Calculated properties

crystal & system & theory & remark & log10(reaction probability per collision from the gas) at 300 °C, site blocking by the layer ignored \\
\hline
H abstraction from the hfac ligand, Ir(hfac)(CO)$_2$* → Ir(CF$_3$C(O)CC(CF$_3$)O)(CO)$_2$* + H*, on O-covered Ir(211) (7.7 nm⁻²) & 1.82 nm² cell, hfac: hexafluoroacetylacetonate & harmonic transition-state theory on RPBE//rev-vdW-DF2 & the barrier may be far too high, as the path may not begin at the reactant's lowest pose; may be too fast, as any rise to the separated fragments isn't counted & -48.5 \\